DFT results

formula & system & method & remark & result \\
\hline
amorphous In-Ga-Zn oxide (In:Ga:Zn = 2:3:1) & O atom (bonded to 1 In and 2 Ga; 3.66 Å from the defect) at interstitial H (charge +1; as a hydroxyl; nearest metals Zn at 2.3 Å, Ga at 2.6 Å, In at 2.6 Å, In at 2.7 Å and Ga at 2.9 Å) & LAK on r2SCAN geometries & such values missed their lab check; a learned potential made the glass & quadrupole coupling C_Q of ¹⁷O 4.29 MHz \\
amorphous mixed oxide of indium, gallium and zinc in the atomic proportions 2:1:3 & O atom (bonded to 2 In, 1 Ga and 1 Zn at 1.96 to 2.25 Å), defect-free, quenched sample 3 & HSE06 on r2SCAN geometries & such values missed their lab check; a learned potential made the glass & quadrupole coupling C_Q of ¹⁷O 1.71 MHz \\
Ga2O3 with an amorphous structure & O atom (bonded to 3 Ga at 1.86 to 1.98 Å), defect-free, quenched sample 6 & HSE06 on r2SCAN geometries & such values missed their lab check; a learned potential made the glass & quadrupole coupling C_Q of ¹⁷O 6.03 MHz \\
amorphous In-Ga oxide (In:Ga = 3:1) & O atom (bonded to 2 In and 1 Ga; 3.16 Å from the defect) at interstitial H (charge -1; as H on metal; nearest metals In at 1.8 Å, In at 2.3 Å, Ga at 2.4 Å, Ga at 2.6 Å and Ga at 2.9 Å) & LAK on r2SCAN geometries & such values missed their lab check; a learned potential made the glass; it may ionize in a larger cell; usually not the lowest form at this charge & quadrupole coupling C_Q of ¹⁷O 4.39 MHz \\
amorphous Ga-Zn oxide (Ga:Zn = 2:1) & O atom (bonded to 2 Ga and 1 Zn; 2.82 Å from the defect) at an O vacancy (charge +2; the missing O was bonded to 2 Ga and 1 Zn; nearest metals Zn at 1.7 Å, Ga at 2.2 Å, Ga at 2.6 Å, Ga at 3.1 Å and Zn at 3.1 Å) & HSE06 on r2SCAN geometries & such values missed their lab check; a learned potential made the glass; includes a lasting rearrangement of the glass & quadrupole coupling C_Q of ¹⁷O 6.15 MHz \\
a-GaZnO (Ga:Zn = 1:5) & O atom (bonded to 1 Ga and 2 Zn; 2.62 Å from the defect) at an O vacancy (charge 0; the missing O was bonded to 1 Ga and 3 Zn; nearest metals Ga at 1.5 Å, Zn at 1.6 Å, Zn at 2.7 Å, Zn at 2.8 Å and Zn at 3.1 Å) & LAK on r2SCAN geometries & such values missed their lab check; a learned potential made the glass & quadrupole coupling C_Q of ¹⁷O 4.19 MHz \\
a-InZnO (In:Zn = 1:2) & O atom (bonded to 4 Zn; 3.31 Å from the defect) at an O vacancy (charge 0; the missing O was bonded to 5 Zn; nearest metals Zn at 1.7 Å, Zn at 1.8 Å, Zn at 2.0 Å, Zn at 2.1 Å and Zn at 2.5 Å) & HSE06 on r2SCAN geometries & such values missed their lab check; a learned potential made the glass; it may ionize in a larger cell & quadrupole coupling C_Q of ¹⁷O 2.52 MHz \\
amorphous mixed oxide of indium, gallium and zinc in the atomic proportions 5:1:3 & O atom (bonded to 2 In and 2 Zn; 3.97 Å from the defect) at interstitial H (charge +1; as a hydroxyl; nearest metals Zn at 2.6 Å, In at 2.6 Å, In at 2.7 Å, In at 2.7 Å and In at 2.8 Å) & r²SCAN & such values missed their lab check; a learned potential made the glass & quadrupole coupling C_Q of ¹⁷O 2.56 MHz; field-gradient asymmetry η 0.76 \\
amorphous mixed oxide of indium, gallium and zinc in the atomic proportions 3:1:1 & O atom (of a hydroxyl; neighbours In at 2.17 Å (which has 5 O), In at 2.37 Å (6 O), In at 2.55 Å (6 O); H at 0.993 Å; 0.99 Å from the defect) at interstitial H (charge +1; as a hydroxyl; nearest metals In at 2.4 Å, Zn at 2.6 Å, In at 2.6 Å, In at 2.9 Å and Ga at 3.0 Å) & LAK on r2SCAN geometries & such values missed their lab check; a learned potential made the glass & quadrupole coupling C_Q of ¹⁷O 5.32 MHz; field-gradient asymmetry η 0.87 \\
amorphous In-Ga oxide (In:Ga = 1:5) & O atom (bonded to 3 Ga at 1.90 to 2.10 Å), defect-free, quenched sample 5 & r²SCAN & such values missed their lab check; a learned potential made the glass & quadrupole coupling C_Q of ¹⁷O -3.33 MHz; field-gradient asymmetry η 0.86 \\
amorphous In-Ga oxide (In:Ga = 1:1) & O atom (bonded to 3 In at 2.05 to 2.14 Å), defect-free, quenched sample 8 & HSE06 on r2SCAN geometries & such values missed their lab check; a learned potential made the glass & quadrupole coupling C_Q of ¹⁷O 5.57 MHz \\
amorphous Ga-Zn oxide (Ga:Zn = 1:1) & O atom (bonded to 2 Ga and 1 Zn; 3.17 Å from the defect) at an O vacancy holding two H (charge 0; as two H on metals; the missing O was bonded to 2 Ga and 1 Zn; nearest metals Ga at 1.8 Å, Zn at 2.0 Å, Zn at 3.0 Å, Zn at 3.1 Å and Ga at 3.2 Å) & r²SCAN & such values missed their lab check; a learned potential made the glass; includes a lasting rearrangement of the glass & quadrupole coupling C_Q of ¹⁷O 4.62 MHz; field-gradient asymmetry η 0.58 \\